Computed values

crystal; space group; case; method; remark; result
tetragonal Hf6IrCo; I4/mmm, #139; -; LDA (VWN); -; "density of states within about 0.2 eV of the Fermi energy 1.082 states/eV per atom; spin polarisation near the Fermi level -7.18 %; largest atomic spin magnetic moment 0.380 μ_B"
monoclinic Sc3Au2Zn2In2; Cm, #8; -; r2SCAN; -; "density of states within about 0.2 eV of the Fermi energy 0.510 states/eV per atom; modulus of rigidity (Hill average) 45.65 GPa; Hill Young's modulus EH 117.8 GPa; Voigt-Reuss-Hill Poisson ratio ν_VRH 0.290; longitudinal sound speed in the polycrystalline material 4.268 km s⁻¹; transverse acoustic velocity vT in polycrystalline form 2.321 km s⁻¹"
Ir3Pd; Pmmn; on the lattice of Co3Pd; MS-PBEl; -; density of states within about 0.2 eV of the Fermi energy 1.107 states/eV per atom
trigonal TiCo2IrSi5; P3m1, #156; -0.5% biaxial strain in the (0001) plane; PBEsol; -; "density of states within about 0.2 eV of the Fermi energy 0.550 states/eV per atom; strain energy per atom 0.664 meV/atom; mean in-plane stress σ∥ (positive = tensile) -1.072 GPa"
Co2CuAl4; I4/mmm; -; r2SCAN+rVV10; -; density of states within about 0.2 eV of the Fermi energy 0.608 states/eV per atom
Mg6NiGa2; P-62m; -; MS2; doubtful; density of states within about 0.2 eV of the Fermi energy 0.366 states/eV per atom
Nb4Al3; I4/mmm; +3% biaxial strain in the (001) plane; LDA; -; density of states within about 0.2 eV of the Fermi energy 0.959 states/eV per atom
Ir4MgZnHf2; I4/mmm; -; PBEsol; -; density of states within about 0.2 eV of the Fermi energy 0.183 states/eV per atom
CSi4; Imm2; -; MS-PBEl; doubtful: the k-mesh, or the interpolation on it, may be too coarse; density of states within about 0.2 eV of the Fermi energy 0.041 states/eV per atom
orthorhombic Mn3Co; Immm, #71; -; r2SCAN; -; "density of states within about 0.2 eV of the Fermi energy 0.688 states/eV per atom; average electron speed at the Fermi level 3.257 10⁵ m/s; spin polarisation near the Fermi level -34.15 %; largest atomic spin magnetic moment 3.710 μ_B"
cubic Mn2CoIn; F-43m, #216; +3.6% biaxial strain in the (001) plane; rSCAN; doubtful; "density of states within about 0.2 eV of the Fermi energy 0.403 states/eV per atom; average electron speed at the Fermi level 3.100 10⁵ m/s; spin polarisation near the Fermi level 30.52 %; largest atomic spin magnetic moment 3.500 μ_B"
orthorhombic In3Se; Imm2, #44; -; PBEsol; doubtful: it relaxed to a cell whose proportions differ from the given one's by over 8%; "density of states within about 0.2 eV of the Fermi energy 0.320 states/eV per atom; average electron speed at the Fermi level 8.950 10⁵ m/s"